compound	space group	system	method	VBM depth below vacuum [eV]
V2SiO5	I41/amd	(001)-oriented surface	r2SCAN meta-GGA	4.67
α-tricalcium dinitride	-	(111)-oriented surface	r2SCAN meta-GGA	2.38
BaGa2B2O7	Cmcm	(110)-oriented surface	r2SCAN meta-GGA	6.57
ZnAlSbTe	P3m1	(11-20)-oriented surface	r2SCAN meta-GGA	5.05
LiHgVO4	P-421m	(001)-oriented surface	r²SCAN+rVV10	7.24
AgIn3Sb2Se2	P-4m2	(001)-oriented surface	r²SCAN+rVV10	5.57
PdTiF6	R-3	(01-12)-oriented surface	r2SCAN meta-GGA	8.26
full-Heusler Sr2AuBi	-	(111)-oriented surface	r²SCAN+rVV10	2.92